Calculated properties

4H-SiC, complex of an oxygen-on-carbon substitution and a scandium-on-silicon substitution (O_C–Sc_Si), 4H polytype, charge 0, spin 1/2, on the hexagonal site of C and the quasi-cubic site of Si, about C1 symmetry, nucleus: Si with 4 C at 1.87 to 1.89 Å, 2.93 Å from the atom with the most spin by HSE06 (remark: the isotropic part lacks core polarization) → ²⁹Si Fermi contact term -34.1 MHz, silicon-29 dipolar hyperfine coupling constant (A∥ − A_iso)/2 -2.94 MHz